Computed values

According to DFT-PBE, L12 NiPt3 (remark: doubtful: it includes the strain energy of another functional's geometry) has an energy of mixing from Ni and Pt in the Fm-3m structure of -64.36 meV/atom.